First-principles data

[LAK on r2SCAN geometries] amorphous Ga-Zn oxide (Ga:Zn = 1:5), Ga atom (bonded to 4 O; 3.18 Å from the defect) at an O vacancy holding two H (charge +2; as one H on metal and a hydroxyl; the missing O was bonded to 4 Zn; nearest metals Zn at 2.1 Å, Zn at 2.2 Å, Zn at 2.3 Å, Zn at 2.8 Å and Zn at 3.7 Å) (remark: such values missed their lab check; a learned potential made the glass): gallium-71 quadrupolar coupling C_Q = 8.7 MHz
[DFT-r2SCAN] melt-quenched amorphous InGaZnO4 (quench rate 3 K/ps), Ga atom (bonded to 4 O; 2.43 Å from the defect) at interstitial H (charge -1; as a hydroxyl; nearest metals Ga at 2.4 Å, Ga at 2.4 Å, In at 2.6 Å, In at 2.7 Å and In at 2.9 Å) (remark: such values missed their lab check; a learned potential made the glass; metals trap two of the electrons, and in HSE06 such forms are almost never as stable as charge +1): gallium-71 quadrupolar coupling C_Q = 6.6 MHz, EFG asymmetry parameter η = 0.23